First-principles data

Crystal; System; Method; Remark; Result
CH₃N(CH)CH₃(ads) → N(CH₃)₂(ads) + CH(ads) on Al-terminated ZrAl3-type ZrAl₃(110); -; r2SCAN+rVV10//rev-vdW-DF2; not checked against measurements; ΔE of reaction with adsorbates at infinite separation -1.54 eV
(2×1)-reconstructed Si(100) carrying one F on every dimer atom; etch step (*Si)2(*SiF)SiF + Cl(g) → (*Si)2SiClF + *SiF• (Cl• breaking the Si-Si dimer bond), cell area 1.18 nm²; HSE06-D3(BJ)//r2SCAN+rVV10; "not checked against measurements; without the halogen atom's spin-orbit coupling"; reaction energy relative to the separated reactants -2.23 eV
the reaction NH3* → NH2* + H* on Si-terminated Mo5Si3(110); -; r2SCAN+rVV10//rev-vdW-DF2; not checked against measurements; ΔE of reaction with adsorbates at infinite separation -0.89 eV
dissociation of adsorbed Si₃H₈ into SiH₃SiH₂SiH₂* and H* on the Ni/Si-terminated (111) surface of NiSi at a Cp precoverage of 1.9 nm⁻²; A = 1.54 nm²; rev-vdW-DF2; not checked against measurements; ΔE of reaction with adsorbates at infinite separation -1.28 eV